DFT results

With r2SCAN, we obtain for CdHf$_{5}$ (P4/mmm, tetragonal) (+1% uniaxial strain along [100]) a lowest optical phonon frequency at Γ (imaginary shown as negative) of 55.01 cm⁻¹.
With DD-RSH-CAM, we obtain for AlVO$_{4}$ (aluminum vanadate) (F$\bar{4}$3m, cubic) a calculated E$_{gap}$ of 8.22 eV.